First-principles data

With r2SCAN+U, we obtain for MgCrSiO₅ (C2/c) an avg. Bader vol. (Mg) of 5.4 Å3, an avg. Bader vol. (Cr) of 6.7 Å3, an avg. Bader vol. (Si) of 2.8 Å3 and an avg. Bader vol. (O) of 13.3 Å3. Calculations on BaIn (Cmcm) with r2SCAN meta-GGA yield a G of 16.3 GPa, a Young modulus of 39.8 GPa, a Poisson ratio of 0.22, a crystal density of 5.74 g/cm³, a K of 24.0 GPa and an elastic anisotropy (universal index) of 0.42. With r2SCAN meta-GGA, we obtain for La₂Ni₃IrGa₄ (P4̄m2) a mean atomic volume of 17.6 Å3/atom. Calculations on RhIr5B4 (C2/m) with r2SCAN meta-GGA yield a C11 of 470 GPa, a C12 of 214 GPa, a C13 of 246 GPa, a C22 of 484 GPa, a C23 of 197 GPa and a C33 of 470 GPa. With r2SCAN meta-GGA, we obtain for CsBaSb (P6₃/mmc) a r2SCAN-calculated gap in the absence of spin-orbit effects of 0.86 eV. Calculations on AlTaVO6 (P42nm) with r2SCAN+U yield an ab-plane effective electron mass of 8.7 mₑ. With r2SCAN + SOC, we obtain for LiAlGeS₄ (I4̄) a valence-band spin-splitting energy of 9 meV and a spin-splitting energy ΔE (CB) of 0.00 meV. With r2SCAN shifted to the HSE06 gap, we obtain for gallium(III) arsenate (GaAsO₄) (I4₁md) a refractive index for 589 nm light polarised normal to the c axis of 2.03 and an index of refraction along c at a wavelength of 589 nm of 2.07. Calculations on Ta3Ga (I-4) with r2SCAN meta-GGA yield an E_f of -0.18 eV atom⁻¹. Calculations on ZrRh₂Au (P4/mmm) with r2SCAN meta-GGA yield a N(E_F) with SOC of 0.75 per eV per atom. Calculations on V₁₂Zn₃Ga (Pmmm) with r2SCAN meta-GGA yield an E_f of -0.08 eV atom⁻¹. Calculations on KCaPO₄ (Pnma) with r2SCAN meta-GGA yield an electron effective mass along the b axis of 0.53 mₑ, a m_e* along a of 0.64 mₑ and a m_e* along c of 0.66 mₑ. With r2SCAN meta-GGA, we obtain for Sr₆RhRu₂O₁₂ (C2/m) a partial DOS of Sr 4d states at E_F per eV and Sr atom of 0.010, a partial DOS of Rh 4d states at E_F per eV and Rh atom of 0.22, a partial DOS of Ru 4d states at E_F per eV and Ru atom of 0.44 and a partial DOS of O 2p states at E_F per eV and O atom of 0.041. With HSE06 hybrid DFT, we obtain for RbSb₂Cl₇ (P1̄) a theoretical lowest direct bandgap of 4.32 eV, a theoretical fundamental gap including spin–orbit effects of 4.13 eV and a theoretical E_g^dir (with SOC) of 4.24 eV. Calculations on AuSb₂Xe₂F₁₂ (P1̄) with r2SCAN+rVV10 yield a G of 8.9 GPa, a Young modulus of 22.7 GPa, a Poisson ratio of 0.27, a crystal density of 5.17 g/cm³, a K of 16.3 GPa and an elastic anisotropy (universal index) of 1.6. With r2SCAN meta-GGA, we obtain for Mg₅Rh₆Zn (Immm) a plasma energy ħω_p of 6.26 eV, a root-mean-square Fermi velocity of 6.89 ×10⁵ m/s, a product of electrical resistivity ρ and carrier mean free path λ of 8.90 ×10⁻¹⁶ Ω m², a lowest plasma frequency ω_p of 6.00 eV, a max. plasma freq. of 6.38 eV and a resistivity scaling figure of merit ρλ for the best axis of 8.48 ×10⁻¹⁶ Ω m². Calculations on VPd₉Cu₂ (P4/mmm) with r2SCAN meta-GGA yield an avg. Bader vol. (V) of 9.9 Å3, an avg. Bader vol. (Pd) of 15.4 Å3 and an avg. Bader vol. (Cu) of 11.3 Å3. Calculations on Sr₂Cu₃ZnSb₄ (P4̄m2) with r2SCAN meta-GGA yield an E_f of -0.51 eV atom⁻¹. With r2SCAN meta-GGA, we obtain for La6NiAu2 (P21/c) a worst-axis ρ_0λ of 38.6 ×10⁻¹⁶ Ω m² and a current spin polarization of -2 %. With r2SCAN meta-GGA, we obtain for Y12Co6Cu (Im-3) an EFG V_zz (Cu) of 0.00 ×10²¹ V/m². With r2SCAN+rVV10, we obtain for CaEu₂AsCl₃ (P4/mmm) a reflectivity at 450 nm of 16 %, a reflectivity at 550 nm of 18 %, a reflectivity at 633 nm of 17 % and a reflectivity at 650 nm of 17 %. Calculations on Sm(SeO₃)Cl (Pnma) with r2SCAN meta-GGA yield a C11 of 32.6 GPa, a C12 of 10.7 GPa, a C13 of 36.2 GPa, a C22 of 162 GPa, a C23 of 25.2 GPa and a C33 of 106 GPa. Calculations on Ni₂Pd₅Au₅ (C2/m) with r2SCAN meta-GGA yield a plasma energy ħω_p of 4.99 eV, a root-mean-square Fermi velocity of 4.96 ×10⁵ m/s, a product of electrical resistivity ρ and carrier mean free path λ of 12.7 ×10⁻¹⁶ Ω m², a lowest plasma frequency ω_p of 4.45 eV, a max. plasma freq. of 5.45 eV and a resistivity scaling figure of merit ρλ for the best axis of 10.6 ×10⁻¹⁶ Ω m². Calculations on SrAlSbO₅ (C2/c) with r2SCAN meta-GGA yield an absolute value of eQV_zz/h at the aluminum nucleus of 2.86 MHz, an Al NQR frequency ν_NQR (highest line) of 0.813 MHz, an EFG V_zz (Sb) of 3.35 ×10²¹ V/m², an asymmetry parameter η of the Sb EFG tensor of 0.49, an absolute value of eQV_zz/h at the antimony nucleus of 43.9 MHz and a Sb NQR frequency ν_NQR (highest line) of 12.6 MHz. With r2SCAN meta-GGA, we obtain for La6CrO12 (R-3) a 5d orbital population per La atom (occupied states) of 1.1, a DOS-weighted average of E − E_VBM over occupied La 5d states of -1.90 eV, a 4f orbital population per La atom (occupied states) of 0.2, a DOS-weighted average of E − E_VBM over occupied La 4f states of -0.93 eV, a 3d orbital population per Cr atom (occupied states) of 3.9 and a DOS-weighted average of E − E_VBM over occupied Cr 3d states of -3.68 eV. Calculations on C₄H₈CrO₅ (C2/c) with r2SCAN+U+rVV10 yield a 3d orbital population per Cr atom (occupied states) of 4.4, a DOS-weighted average of E − E_VBM over occupied Cr 3d states of -1.29 eV, a 1s orbital population per H atom (occupied states) of 0.6, a DOS-weighted average of E − E_VBM over occupied H 1s states of -6.51 eV, a 2p orbital population per C atom (occupied states) of 2.5 and a DOS-weighted average of E − E_VBM over occupied C 2p states of -6.42 eV. Calculations on RbCe₂Br₆ (C2/c) with r2SCAN+U shifted to the HSE06 gap yield a real part of the refractive index for E ∥ b at 589 nm of 1.74, a n at 589 nm along the indicatrix axis 50° from the crystallographic c axis of 1.76 and a real part of the refractive index at 589 nm with the electric field 24° off the a axis of 1.81. Calculations on RbDyW2O8 (P-3m1) with r2SCAN meta-GGA yield an electron effective mass of 1.40 mₑ. With r2SCAN+rVV10, we obtain for (I₂)(AsF₆) (C2/m) a pressure derivative of the band gap of -42.8 meV/GPa, a theoretical derivative of the band gap with respect to ln V of 0.68 eV, a theoretical a_V (lowest direct gap) of 0.33 eV and a K of 15.9 GPa. With r2SCAN meta-GGA, we obtain for DyGa (Cmcm) a K_0 of 74 GPa. With r2SCAN meta-GGA, we obtain for Ag2SeO4 (Fddd) a hole mass parallel to the c-axis of 3.5 mₑ, a hole mass along the a-axis of 3.5 mₑ and a hole effective mass along b of 5.6 mₑ. With r2SCAN meta-GGA, we obtain for La₂YScP₄ (P2/m) a mean net atomic charge of La from Bader analysis of 1.69 e, a mean net atomic charge of Y from Bader analysis of 1.86 e, a mean net atomic charge of Sc from Bader analysis of 1.75 e and a mean net atomic charge of P from Bader analysis of -1.75 e.